First-principles data

With DFT-PBEsol, we obtain for the band of the Si-O stretch of OH bonded to Hf and Si (mixed with the torsion of OH bonded to Si; 2 modes per cell) at the reacting site before the step Hf-O-H* + HfCl4 → Hf-O-HfCl3* + HCl (earlier: HfCl4 binds at O-H and loses Cl as HCl, then H2O replaces the grafted group's Cl with OH, releasing HCl (three times)) on hydroxylated (101) face of α-cristobalite SiO2 with 4.9 OH nm⁻² present as single silanols (1.6 nm² cell) (remark: not checked against measurements) an IR intensity per cell with the field normal to the surface of 20 km/mol.